Compound	System	Functional	Remark	Etch product desorption energy [eV]
InF3(01-12) surface	reaction In(tfac)* + 2 F* → In vacancy + InF2(tfac)(g) (tfac = trifluoroacetylacetonate) at a top In atom (originally bonded to 6 F), simulation cell with a 1.17 nm² cross-section parallel to the surface	RPBE//r2SCAN+rVV10	not checked against measurements	2.44